Simulation summary

transition-state theory on RPBE with PBEsol's prefactor run on a single Rh adatom at a B step (with a triangular microfacet) of Hf(0001) (remark: the same calculation in r2SCAN+rVV10 missed its lab check on barriers; the program warned about an electronic state) finished: interlayer mass-transport rate per path, hopping mechanism, downward, at 25 °C = 7.6e-15 s⁻¹, interlayer mass-transport rate per path, hopping mechanism, downward, at 100 °C = 1.6e-09 s⁻¹, interlayer mass-transport rate per path, hopping mechanism, downward, at 250 °C = 0.0020 s⁻¹, interlayer mass-transport rate per path, hopping mechanism, downward, at 400 °C = 4.7 s⁻¹